First-principles data

Calculations on In on a lattice site in α-titanium in No. 194 with PBEsol (remark: this method missed its lab check) yield an algebraically smallest eigenvalue of Pij, the elastic dipole tensor (positive if the crystal expands) of 2.0 eV, a P2, elastic dipole tensor eigenvalue with P1 ≤ P2 ≤ P3 (positive for expansion) of 2.0 eV and a largest eigenvalue of the defect force-dipole tensor (positive when the defect expands the lattice) of 4.7 eV. Calculations on a 5-atom Ir cluster on bare monoclinic HfO2(-111) (unreacted with the surface) with rev-vdW-DF2 (remark: the same calculation in r2SCAN+rVV10 missed its lab check; the flat form isn't level) yield an energy of the heaped or upright form less the flat-lying form of -0.69 eV. Calculations on Li2BaMg2Si2 in No. 166 (r2SCAN lattice parameters and atomic positions) with r²SCAN (remark: its Fermi surface is small, so slight doping could change this greatly; it has a gap, or nearly one, in some functional, so may be no metal) yield a Fermi velocity averaged over the Fermi surface of 2.74 ×10⁵ m/s. With HSE06-D3(BJ)//r2SCAN+rVV10, we obtain for the reaction Ga(SCH3)3* → Ga vacancy + Ga(SCH3)3(g) at a top Ga atom (originally bonded to 3 F and 2 O) on fluorine-passivated β-Ga2O3(010) with 11.6 fluorine atoms per nm² (1.37 nm² supercell) (remark: not checked against measurements; a state may be metastable; the surface is metastable, as it has a lower form) an energy required for desorption of the etch product of 5.17 eV. Calculations on the aqueous cleavage of the Ge-Si bond of Ge(OH)2F-SiH3 (a cluster model of SiGe) by HF2⁻ (3 further explicit waters, etchant at 1 mol/L, an alternative to the lowest path found, associative path) with r2SCAN-D4/SMD//B3LYP-D4 (remark: this method missed its lab check; ωB97M-V's barriers for Ge and SiGe are far above those from measured etch rates) yield a largest free energy barrier at 25 °C measured from the reactants or any preceding minimum of 140.4 kJ/mol. Calculations on rutile TiO2 with 1 Ti replaced by Sr and 2 O by F in a supercell of 16 formula units (lowest in energy of the arrangements tried, relaxed to σij = 0, P1 space group, indexed on the ideal rutile cell with a ≤ b) with LDA (remark: not checked against measurements; the rutile cell can't hold a distortion that may lower it) yield a lattice constant a of 4.586 Å, a lattice constant b of 4.595 Å, a c-axis length of 2.975 Å, a V per formula unit of 31.34 Å3 and a max(abs(α − 90°), abs(β − 90°), abs(γ − 90°)) of 0.6 degrees. Calculations on a parallel bilayer of WS2 sliding from AbA BcB to AbA CaC stacking (under a vertical pressure of 8 GPa, sites lettered from the bottom, anions in capitals) with r2SCAN+rVV10 (remark: this method missed its lab check) yield a FK-model width of a shear domain boundary of 2.28 nm. With r2SCAN+rVV10, we obtain for the band of the symmetric C-H stretch of CH3 bonded to N (3 modes per cell) at the reacting site after the step O-H* + Hf(NEtMe)4 → O-Hf(NEtMe)3* + HNEtMe on Si(100)-(2×1), with one OH and one H on each dimer, and every OH on the same side of the row (1.2 nm² cell) (remark: not checked against measurements; this method's intensities are noisy on Si and Ge, and weak ones by twofold or more; the product may have lower forms) an infrared band strength per cell for out-of-plane polarisation of 100 km/mol. With LDA on r2SCAN+rVV10 geometries, we obtain for wurtzite AlN with Hf replacing Al at the 180° domain wall on (10-10) (motion of a zigzag IDB* constrained to be planar, biaxial basal strain Δa/a = +2%, one defect (q = +1) in each 93 Å² of wall) (remark: not checked against measurements; uncorrected for its images' field, which can attract the wall) a barrier to the wall stepping through the defect in the more favourable direction of 2.114 eV, an Eb (wall step through the defect, harder direction) of 2.156 eV, an Ea for domain-wall motion past the defect (overall, easy direction) of 2.447 eV and a largest overall uphill energy for the domain wall to get past the defect, harder of the two directions of 2.490 eV. With r2SCAN+rVV10//rev-vdW-DF2, we obtain for the reaction Rh(CH3CH(CH2)CH3)F* → RhF* + CH3CH(CH2)CH3* on Al/Rh-terminated RhAl(110) (remark: this method puts whole depositions too far uphill) a ΔEr (each adsorbed species calculated separately) of 0.85 eV. With PBEsol, we obtain for Gd-substituted polar orthorhombic HfO2 with Gd on 12.5% of cation sites and 3.12% of the O sites vacant to compensate it ((001) layer strained biaxially by -2%, random alloy modelled by a single Hf28Gd4O62 SQS, no domain walls, long axis as 1 and polarization direction as 3, fluorite taken as the nonpolar reference) (remark: not checked against measurements) a C11 of 385 GPa, a C22 of 380 GPa, a C33 of 404 GPa, a C23 of 149 GPa, a C13 of 140 GPa and a C12 of 185 GPa. With r²SCAN, we obtain for a Ga atom (bonded to 4 O; 3.10 Å from the defect) at an O vacancy (charge +2; the missing O was bonded to 1 In, 1 Ga and 1 Zn; nearest metals Zn at 2.0 Å, Ga at 2.3 Å, In at 2.5 Å, Ga at 3.1 Å and Ga at 3.3 Å) in amorphous InGaZnO4 (remark: such values missed their lab check; a learned potential made the glass; the sign means little, as η is near 1) a ⁷¹Ga QCC (C_Q) of 14.3 MHz and an asymmetry parameter η of the electric field gradient tensor of 0.96. With PBE0-D3(BJ)//ωB97X-D3(BJ), we obtain for the gas-phase dissociative electron attachment e⁻ + PO(OMe)2 → PO(OMe) + OCH3⁻ (remark: not checked against measurements) a reaction threshold energy from thermochemistry at 0 K of 0.51 eV. Calculations on the reaction [C2H5O]* + MoF6 → F* + [C2H5O]MoF5 at a full inhibitor layer of ethanol (bound by EtOH → C2H5O* + ½ H2; 6.7 per nm²) on bare TiN(100) surface (1.78 nm² surface unit cell, gas-phase pressure of 10 Pa) with transition-state theory on rev-vdW-DF2//r2SCAN+rVV10 (remark: not checked against measurements; each molecule is taken to wait as the bound ion; from a constrained structure, not a true saddle; with estimated vibrations) yield a log10 of the probability of reaction per gas-surface collision at 400 °C of -8.5. Calculations on Hf diffusion by exchange with a vacancy in molybdenum (Mo) in No. 229 (substituting for Mo, as a complex with a vacant Mo site) with RPBE on r2SCAN geometries (remark: the same calculation in r2SCAN missed its lab check on differences between solutes) yield an activation energy of diffusion with equilibrium vacancies of 3.96 eV and an activation energy of diffusion at a fixed vacancy concentration of 1.17 eV. With LAK on r2SCAN geometries, we obtain for an O atom (bonded to 1 In and 2 Zn; to 1 In and 3 Zn without the defect; 2.85 Å from the defect) at interstitial H (charge +1; as a hydroxyl; nearest metals Zn at 2.4 Å, Zn at 2.6 Å, In at 2.7 Å, In at 2.9 Å and Zn at 3.0 Å) in a-In–Ga–Zn–O with cation ratio In:Ga:Zn = 5:1:6 (remark: such values missed their lab check; a learned potential made the glass; the sign means little, as η is near 1) a C_Q(¹⁷O) of -2.59 MHz. With transition-state theory on rev-vdW-DF2//r2SCAN+rVV10, we obtain for the reaction Ru(dmbd)(CO)3 → Ru(dmbd)(CO)2* + CO* (Ru(dmbd)(CO)3 = tricarbonyl(2,3-dimethylbutadiene)ruthenium) at a full inhibitor layer of pyridine (bound by pyridine → C5H4N* + ½ H2; 4.7 per nm²) on bare Cu(111) surface (1.48 nm² surface unit cell, gas-phase pressure of 10 Pa) (remark: not checked against measurements; from a constrained structure, not a true saddle; with estimated vibrations) a log k (base 10, k in s⁻¹) for the surface reaction from the adsorbed state at 250 °C of -23.1. Calculations on aqueous [Hf(NH3)(OH)4(H2O)] (octahedral, singlet) with B3LYP-D4/C-PCM with 12 explicit outer waters yield an avg. d(Hf–NH3) of 2.400 Å, a mean Hf–O(hydroxo) distance of 2.058 Å, a mean Hf–O(water) bond distance of 2.266 Å, a number of H-bonds donated by the solute to the outer waters of 7 and a number of hydrogen bonds accepted from outer-sphere water molecules of 6. Calculations on Ru2Si in No. 62 (r²SCAN geometry, b < a < c setting) with r2SCAN + Boltzmann transport with a constant mean free path (remark: not checked against measurements) yield a three-axis average of the transverse orbital MR at a field-mean free path product of 100 T nm of 1.7 %, a three-axis average of the transverse orbital MR at a field-mean free path product of 1000 T nm of 37 %, a three-axis-averaged longitudinal orbital magnetoresistance at Bλ = 100 T·nm of 0.77 % and a three-axis-averaged longitudinal orbital magnetoresistance at Bλ = 1000 T·nm of 16 %. Calculations on an isolated Cr atom on free-standing Stone-Wales-defected graphene (relaxed adsorption geometry) with r2SCAN+rVV10 (remark: the atom heals the defect) yield a net atomic charge of Cr from Bader analysis of 0.28 e, a Hirshfeld magnetic moment of Cr of 5.41 μB, a net magnetic moment (spin) of 6 μB and a minimum Cr–C distance of 2.35 Å. With r²SCAN, we obtain for the Sc-decorated (10-12)[1-210] symmetric tilt grain boundary in hcp Ru (substitutional at Ru site, 1.46 solute atoms/nm²) a shortest Sc–Ru interatomic distance of 2.63 Å, a Bader-analysis charge state of the scandium solute (negative = electrons gained) of 1.54 e and an expansion normal to the boundary relative to the clean boundary of 0.05 Å. Calculations on NiCp2 adsorbed on hydroxylated α-Al2O3(0001), with 15.3 bridging OH per nm² (undissociated, 0.73 molecules/nm²) with r2SCAN+rVV10 (remark: not checked against measurements) yield an energy of adsorption, negative when adsorption is favorable of -0.75 eV. Calculations on the C–Ge complex (C(O)–Ge(Zr)) in baddeleyite (zirconia) (charge state -2, at the O site coordinated by 4 Zr at 2.15–2.27 Å) with r²SCAN yield a mean Bader charge per atom for 2 O atoms lying 3.1 Å from the defect center of -1.31 e, a QTAIM charge of a single O atom 3.3 Å away from the defect centre of -1.31 e, an O QTAIM charge (single atom, 3.5 Å from the defect centre, lower-valued of 2 site types there) of -1.37 e, a partial charge q from Bader analysis of one O atom 3.5 Å away from the defect center, the higher in signed value of 2 types there of -1.31 e, a QTAIM charge of a single O atom 3.7 Å away from the defect centre of -1.37 e and a mean Bader charge per atom for 2 Zr atoms lying 3.9 Å from the defect center of 2.67 e. With RPBE on r2SCAN geometries, we obtain for Ag diffusion by exchange with a vacancy in dititanium nitride (Ti2N) in No. 136 (substituting for Ti, as a complex with a vacant Ti site) (remark: not checked against measurements; the host rearranges differently round the pair and the lone vacancy) an impurity–vacancy binding energy (positive if attractive) of 0.80 eV. Calculations on the pre-reactive complex for gas-phase ligand exchange between IrF6 and Al(C2H5)3 to form Ir(C2H5)F5 and Al(C2H5)2F (quartet electronic state) with r2SCAN-D4//ωB97X-D3(BJ) (remark: not checked against measurements; strong spin-orbit coupling is left out) yield a H(298 K) − ΣH(free reactants, 298 K) of -240.2 kJ/mol. Calculations on ZrAu3 in No. 59 (axes labelled so that a is shorter than b) with LAK (remark: not checked against measurements) yield a ballistic-limit conductance per cross-sectional area, current crossing the (001) plane of 0.410 ×10¹⁵ S/m², a ballistic-limit conductance per cross-sectional area, current crossing the (100) plane of 0.480 ×10¹⁵ S/m², a ballistic-limit conductance per cross-sectional area, current crossing the (010) plane of 0.702 ×10¹⁵ S/m², a ballistic-limit conductance per cross-sectional area, current crossing the (110) plane of 0.547 ×10¹⁵ S/m², a ballistic-limit conductance per cross-sectional area, current crossing the (101) plane of 0.474 ×10¹⁵ S/m² and a ballistic-limit conductance per cross-sectional area, current crossing the (011) plane of 0.553 ×10¹⁵ S/m². Calculations on substitutional Au on the Si site in β-silicon nitride in No. 176 (charge -2, spin 1/2, about C1 symmetry, nucleus: N with 2 Si at 1.65 Å and 1 Au at 2.06 Å, 2.06 Å from the atom with the most spin) with r2SCAN on HSE06 geometries (remark: in a test radical the isotropic part was over 25% off the all-electron value) yield a ¹⁴N isotropic hyperfine coupling constant of 6.25 MHz and a nitrogen-14 anisotropic hyperfine parameter (A∥ − a)/2 of 3.82 MHz. Calculations on gaseous GeCl2(NEt2) (name: dichloro(diethylamido)germanium) with ωB97X-D3(BJ) yield a charge on the Ge atom from Hirshfeld population analysis (HPA) of 0.34 e, a Hirshfeld net atomic charge on each chlorine of -0.17 e, a diethylamido (NEt2) Hirshfeld group charge of 0.00 e, a Hirshfeld spin population on the Ge atom of 0.50, a Hirshfeld spin population ρ_spin of each Cl of 0.11 and a Hirshfeld α − β electron population on the N(CH₂CH₃)₂ ligand of 0.27. With RPBE//rev-vdW-DF2, we obtain for the elementary step CH2CH(O)CH2NC* → CH2CHCH2NC* + O* on the Ni-terminated (100) surface of δ-Ni2Si (axes b < a < c) a forward activation barrier from the adsorbed reactant of 0.54 eV. With transition-state theory on r2SCAN+rVV10, we obtain for the reaction MoCl5 → MoCl4* + Cl* at a full inhibitor layer of diethyl sulfide (bound by Et2S → C2H5S* + C2H5*; 2.7 per nm²), less one molecule per cell, on bare W(110) surface (1.48 nm² surface unit cell, gas-phase pressure of 10 Pa) (remark: not checked against measurements; no saddle was found; the inhibitors move aside, over an unknown barrier; the products lie above the transition state; with estimated vibrations) a log10 of the one-way (forward) rate per site in s⁻¹ at 400 °C, with no reverse reaction of 4.1. With HSE06 on r2SCAN+rVV10 geometries, we obtain for an antiparallel bilayer of GaS on H-MoTe2 in AbA BaaB stacking (sites lettered from the bottom, anions in capitals, strained to a common lattice) (remark: not checked against measurements) a calculated bandgap of 1.47 eV. Calculations on Sb/1H-WS2 free-standing monolayer with two adjacent top-face S monovacancies (one Sb atom) with RPBE on r2SCAN+rVV10 geometries (remark: not checked against measurements) yield a crossing barrier from the upper face to the lower face, with the landed adatom as initial state of 6.83 eV and a bottom-to-top penetration barrier (Eb) from the as-landed adsorbed state of 4.50 eV.